First-principles data

MnFe₄Co₃ [Pm, no. 6], -1.5% uniaxial deformation along [001]; DFT (PBEsol); length of lattice vector a 4.868 Å; b-axis lattice constant 3.987 Å; lattice parameter c 4.799 Å; mass density 8.592 g/cm³; average distance from each atom to its closest neighbor 2.396 Å; shortest bond length from Mn to its first coordination sphere 2.394 Å
Li₂Ni₃O₃F₂ [I4/mmm, no. 139]; PBE+U; length of lattice vector a 2.949 Å; lattice parameter c 20.85 Å
Cu₂PbGeSe₄ [I4̄, no. 82]; DFT (PBEsol); length of lattice vector a 5.782 Å; lattice parameter c 11.87 Å; mass density 6.050 g/cm³; average distance from each atom to its closest neighbor 2.475 Å
HfTiSe₄, two-dimensional (2D) nanosheet; r2SCAN meta-GGA; length of lattice vector a 3.677 Å; b-axis lattice constant 6.367 Å; average distance from each atom to its closest neighbor 2.594 Å; out-of-plane distance between the outermost atoms 3.105 Å